YInAl10N12 (P-1) by BLYP (remark: doubtful: it includes the strain energy of another functional's geometry) => ΔE_mix vs. C2/m YAl5N6 and C2/m InAl5N6 -6.028 meV per atom